Q: What does HISS give for the Si vacancy near the interface of an Al2O3 layer on 4H-SiC(0001) (0.8 Å into 4H-SiC from interface 1, the Si face (0001) against Al2O3, site bonded to 3 C + 1 O) (remark: one site in one model; the defect moves or rebonds away from this site; includes a wider rearrangement of the stack; not converged with the cell's size; the same calculation in HSE06 missed its lab check)?
A: The effective correlation energy U (charge -3) is 0.20 eV.

Q: What does TASK give for Zn substituting for Al near the a-Al2O3/a-In3GaZn2O8 interface (layer: amorphous In3GaZn2O8, distance from interface 1: 0.3 Å, bonded atoms: 5 O) (remark: one site in one model; involves a charge at which the stack's own anions bond to each other; not converged with the cell's size; the same calculation in HSE06 missed its lab check)?
A: The effective correlation energy U (charge 0) is 0.38 eV.

Q: What does r2SCAN meta-GGA give for interstitial carbon near the interface of nitridated SiO2 on 4H-polytype SiC(11-20) (0.1 Å into amorphous SiO2 from interface 2, bonded to 1 H + 1 N + 1 Si at charge +2 and to 1 O + 2 Si at charge -2) (remark: one site in one model; the defect moves or rebonds away from this site; the same calculation in HSE06 missed its lab check)?
A: The effective correlation energy U (charge +1) is 0.16 eV.

Q: What does HSE06 hybrid DFT give for SiO2/Si(110) interface with a nearby oxygen vacancy (layer: amorphous SiO2, distance from interface 2: 3.4 Å, bonded atoms: 2 Si) (remark: one site in one model; the carrier is trapped on other atoms nearby; its rebonding leaves an atom further out short of a bond; this method missed its lab check)?
A: The effective correlation energy U (charge +1) is -1.23 eV.

Task: estimate the TASK result for Ga_As near the Al2O3/cation-terminated In0.5Ga0.5As(001) interface (8.0 Å into the In0.5Ga0.5As from interface 1, the upper cation-terminated (001) face of In0.5Ga0.5As against Al2O3, site bonded to 2 Ga + 2 In) (remark: one site in one model; the same calculation in HSE06 missed its lab check).
Answer: effective correlation energy U (charge +1) 0.27 eV, effective correlation energy U (charge 0) 0.65 eV and effective correlation energy U (charge -1) 0.40 eV

Q: What does HISS give for N on O's site near the interface of amorphous Al2O3 on amorphous InGaZn4O7 (1.0 Å into the amorphous InGaZn4O7 from interface 1, at a site bonded to 1 Al + 2 Ga + 1 Zn) (remark: one site in one model; includes a wider rearrangement of the stack; the same calculation in HSE06 missed its lab check)?
A: The effective correlation energy U (charge +2) is 0.70 eV, the effective correlation energy U (charge +1) is -0.39 eV and the effective correlation energy U (charge 0) is 0.12 eV.

Task: estimate the HISS result for an O vacancy near the interface of orthorhombic HfO2(100) on amorphous Al2O3 (5.8 Å into the orthorhombic HfO2 from interface 2, at a site bonded to 3 Hf) (remark: one site in one model; the same calculation in HSE06 missed its lab check).
Answer: effective correlation energy U (charge +1) 0.51 eV, effective correlation energy U (charge 0) 1.41 eV and effective correlation energy U (charge -1) -0.08 eV

Task: estimate the r2SCAN meta-GGA result for In on As's site near the interface of HfO2 on In-terminated InAs(001) (1.1 Å into the InAs from interface 2, the lower cation-terminated (001) face of InAs against HfO2, at a site bonded to 4 In) (remark: one site in one model; includes a wider rearrangement of the stack; its depth differs with its charge; the same calculation in HSE06 missed its lab check).
Answer: effective correlation energy U (charge 0) 0.53 eV

Task: estimate the TASK result for an O vacancy near the amorphous Al2O3/β-Ga2O3(-201) interface (layer: amorphous Al2O3, distance from interface 1: 1.4 Å, bonded atoms: 3 Al) (remark: one site in one model; a lower structure may be missing; the same calculation in HSE06 missed its lab check).
Answer: effective correlation energy U (charge +1) -0.69 eV

Q: What does HSE06 hybrid DFT give for interstitial O in amorphous Ga-Zn oxide (Ga:Zn = 1:2) (at a site where it rests at charge 0 as a peroxide ion, with O bonded to Ga at 1.86 Å, Zn at 2.09 Å, and O bonded to Zn at 1.91 Å, Zn at 2.12 Å) (remark: a learned potential made the glass; not checked against measurements, and a related check on crystals missed; a single hole may be bound too weakly; one site in one model; includes a lasting rearrangement of the glass; a lower form of another sort isn't counted)?
A: The effective correlation energy U is -0.65 eV.

Task: estimate the r2SCAN meta-GGA result for interstitial H near the interface of pseudomorphic Al0.5Ga0.5N on GaN(0001) (6.3 Å into the Al0.5Ga0.5N from interface 1, the Ga face, (0001), of GaN against Al0.5Ga0.5N, bonded to 1 Ga + 1 N at charge +1, bonded to 2 Al + 1 Ga at charge -1) (remark: one site in one model; the H stays a proton, with its electrons on the stack's own atoms; its depth differs with its charge; the same calculation in HSE06 missed its lab check).
Answer: effective correlation energy U (charge 0) -1.61 eV

Q: What does HISS give for Si substituting for Al near the a-Al2O3/a-SiO2 interface (layer: amorphous Al2O3, distance from interface 2: 4.9 Å, bonded atoms: 5 O) (remark: one site in one model; includes a wider rearrangement of the stack; not converged with the cell's size; the same calculation in HSE06 missed its lab check)?
A: The effective correlation energy U (charge 0) is -0.76 eV.